* orthorhombic SrZn2Al5 (space group Immm), (010) surface plane, 11.0 Å thick: HSE06 (remark: doubtful) density of states within about 0.2 eV of the Fermi level 0.251 states/eV per atom
* tetragonal Mn2Ga5 (space group P4/mbm), (100) surface plane, 8.7 Å thick: HISS density of states within about 0.2 eV of the Fermi level 0.325 states/eV per atom, spin polarisation near the Fermi level -20.91 %, largest spin moment on one atom 4.194 μB
* IrAl3 (space group Pnma), (100) surface, 10.6 Å film: sX-LDA density of states within about 0.2 eV of the Fermi level 0.408 states/eV per atom
* orthorhombic Ca2Pt2Ge (space group Fdd2): HSE06 density of states within about 0.2 eV of the Fermi level 0.296 states/eV per atom
* orthorhombic ScPt2Si (space group Cmcm): LDA density of states within about 0.2 eV of the Fermi level 0.294 states/eV per atom
* tetragonal Ru3CoNiAl5 (space group P4mm), (110) surface plane, 6.3 Å thick: r²SCAN density of states within about 0.2 eV of the Fermi level 0.708 states/eV per atom
* Li2UN2 (space group P-3m1), (10-11) surface, 10.5 Å film: LDA density of states within about 0.2 eV of the Fermi level 1.069 states/eV per atom, spin polarisation near the Fermi level 65.99 %, largest spin moment on one atom 1.329 μB
* CePtSi (space group I41md), (100) surface, 4.1 Å film: GAM density of states within about 0.2 eV of the Fermi level 5.377 states/eV per atom
* tetragonal HfTa2Mn3 (space group P4/mmm), (110) surface plane, 8.6 Å thick: HSE06 (remark: doubtful) density of states within about 0.2 eV of the Fermi level 0.370 states/eV per atom
* Pd5Cu4 (space group I4/mmm): r2SCAN+SOC density of states within about 0.2 eV of the Fermi level 0.700 states/eV per atom
* tetragonal SrAg5In (space group I-4m2), (100) surface plane, 10.8 Å thick: r²SCAN (remark: doubtful) density of states within about 0.2 eV of the Fermi level 0.310 states/eV per atom
* VPd (space group P4/nmm), (100) surface, 13.8 Å film: r²SCAN (remark: doubtful: a missing or small moment may come from starting with too little spin, or none) density of states within about 0.2 eV of the Fermi level 1.113 states/eV per atom